crystal; symmetry; system; theory; density of states within about 0.4 eV of the Fermi energy [states/eV per atom]
Mg14ZrNi; No. 187; neutral Mg vacancy (V_Mg) (next to 12 Mg), cell size N_atoms = 32; DFT (PBEsol); 0.553
Mg2AuIn; No. 123; -; SOGGA; 0.351